First-principles data

PET-MAD-S 1.6 (machine-learned potential) predicts that AgSnCl3 (R-3) has a shear modulus (Hill average) of 2.94 GPa, a Young's modulus (Hill average) of 8.45 GPa, an elastic constant C11 of 35.06 GPa, an elastic constant C12 of 28.85 GPa, an elastic constant C13 of 15.01 GPa and an elastic constant C33 of 25.37 GPa.
r²SCAN predicts that Zn substituting for Hg (site 2 of 4) in Hg4BiS2Cl5 (P21) (1 in 8) has a lattice constant a of 8.138 Å, a lattice constant b of 10.56 Å, a lattice constant c of 8.925 Å, a mean distance from the doped site to its 2 nearest neighbours of 2.320 Å and a change in volume per atom of 0.304 %.
r2SCAN+D3(BJ) gives a sheet of Hf2ZrTiS8 (Pm) (1 layer) a cleavage energy of 0.35 J/m2.
HSE predicts that a selenium substitutional on fluorine (Se_F) in cesium rubidium gallium fluoride Cs2RbGaF6 (Fm-3m, No. 225) (substitution level 1/18) has a calculated widest gap near the Fermi level of 4.155 eV, a calculated gap between filled and empty levels of 0.000 eV, a net spin moment of the cell of 1 μB and a largest spin moment on one atom of 0.645 μB.
HSE predicts that Pb substituting for Sn (site 5 of 7) in Ni6Sn7Bi (Pm) (1 in 14) has a substitution energy of 0.58 eV.
r²SCAN predicts that a (110) slab of Nb-In compound Nb5In (P4/mmm, No. 123) (slab thickness = 9.6 Å) has a density of states within about 0.2 eV of the Fermi level of 1.092 states/eV per atom.
mBEEF gives TiNb5C2As2 (Amm2) (remark: doubtful: it includes the strain energy of another functional's geometry) an energy of mixing from Nb3CAs and Ti3CAs in the Cmcm structure of -27.37 meV/atom.
r²SCAN gives Ag2Al2Se3S (C2, No. 5) an elastic Debye temperature of 228.7 K.
r2SCAN+SOC predicts that Cu2GeTe3 (Cm, No. 8) has a density of states within about 0.4 eV of the Fermi level of 0.192 states/eV per atom.
r²SCAN gives an iridium substitutional on aluminum (Ir_Al) (site 3 of 3) in W-Al compound WAl5 (P6_322, No. 182) (substitution level 1/30) a lattice constant a of 4.841 Å, a lattice constant c of 8.885 Å, a mean distance from the doped site to its 12 nearest neighbours of 2.740 Å and a change in volume per atom of -0.431 %.
vdW-DF3-opt1 predicts that Na substituting for Zr in Be17Zr2 (R-3m) (1 in 4) (remark: doubtful: it includes the strain energy of another functional's geometry) has a substitution energy of 3.80 eV.
optPBE-vdW gives Ge3Si3C2 (Pm, No. 6) a reflectance at 589 nm of 40.57 %, a refractive index at 589 nm of 4.339, an extinction coefficient at 589 nm of 0.835, a refractive index at 193 nm of 1.279 and an extinction coefficient at 193 nm of 2.774.
HISS gives a (100) slab of titanium molybdenum nitride Ti4MoN4 (I4/m, No. 87) (slab thickness = 13.2 Å) (remark: doubtful: it includes the strain energy of another functional's geometry) a surface energy of 2.55 J/m2.
GGA-PBEsol predicts that Rb2Cu2STe (Amm2, No. 38) has a calculated widest gap near the Fermi level of 1.311 eV and a calculated gap between filled and empty levels of 1.311 eV.
r2SCAN+rVV10 gives Pd2Ge2S4TeSe (Cm, No. 8) a calculated band gap of 1.19 eV.
TASK gives the lanthanum palladium germanide La3Pd2Ge4 (C2/m, No. 12) a density of states within about 0.4 eV of the Fermi level of 0.438 states/eV per atom.
r²SCAN gives an iron substitutional on aluminum (Fe_Al) in full-Heusler MnCo2Al (substitution level 1/8) a density of states within about 0.4 eV of the Fermi level of 0.729 states/eV per atom, a spin polarisation near the Fermi level of 23.84 %, a net spin moment of the cell of 37.52 μB and a largest spin moment on one atom of 2.970 μB.
r²SCAN predicts that a neutral barium-site vacancy (V_Ba) (next to 1 Ag and 2 Au) in Ba-Au-Ag compound Ba8Au5Ag (I-4, No. 82) (28-atom supercell, elemental reference states) has a formation energy of 1.03 eV.
optPBE-vdW predicts that the (11-20) surface of Cd4ZnSe5 (R3m) (4.2 Å film) has a calculated band gap of 1.86 eV.
HSE predicts that a sheet of Mo2VSe6 (Cm) (2 layers) (remark: doubtful) has a calculated band gap of 0.56 eV.
OFR2 gives a neutral calcium-site vacancy (V_Ca) in calcium palladium hydride Ca2PdH4 (I4/mmm, No. 139) (35-atom supercell) a calculated widest gap near the Fermi level of 0.581 eV and a calculated gap between filled and empty levels of 0.000 eV.
HSE predicts that a (001) slab of Ta-Mo compound Ta3Mo (Pmma, No. 51) (slab thickness = 9.2 Å) has a calculated band gap of 0.00 eV.
r2SCAN+D3(BJ)-ATM+SOC gives a neutral Sb-on-Cu antisite in YCu2Sb2S2O4 (I4/mmm) (44-atom cell) a density of states within about 0.4 eV of the Fermi level of 0.215 states/eV per atom.
HISS+SOC gives a (100) slab of platinum boride PtB (I4/mmm, No. 139) (slab thickness = 7.6 Å) a density of states within about 0.2 eV of the Fermi level of 0.312 states/eV per atom.
BEEF-vdW gives CoCuAl2 (Fm-3m) a density of states within about 0.4 eV of the Fermi level of 0.522 states/eV per atom.
r2SCAN+rVV10 gives BaSrCa2Sb2O (I4mm, No. 107) a mean electron effective mass of 0.20 m_e.
r2SCAN+rVV10 gives a boron substitutional on carbon (B_C) in Cs2MgFeC6N6 (Fm-3m, No. 225) (substitution level 1/12) a net spin moment of the cell of 1 μB and a largest spin moment on one atom of 0.839 μB.
LDA predicts that neutral lithium in an interstitial position (Li_i) in Ag3As2O8 (P-1, No. 2) (26-atom supercell) has a density of states within about 0.4 eV of the Fermi level of 0.313 states/eV per atom.
PET-OMat-S (machine-learned potential) predicts that TiCoNiZn (I-4m2) has a formation energy of -0.36 eV/atom.
LDA predicts that the (100) surface of Cu5Ge (C2/m) (3.8 Å film) has a calculated band gap of 0.00 eV.
rVV10 predicts that an atomically thin sheet of Sb4S2SeTe3 (Cm, No. 8) (2L) has a mean distance to the nearest neighbour of 2.844 Å, a height between the outermost atoms of 17.15 Å and a mean spacing of the layers of 9.874 Å.
SCAN+rVV10 predicts that the titanium rhodium arsenide TiRhAs (F-43m, No. 216) has a mean electron effective mass of 0.62 m_e.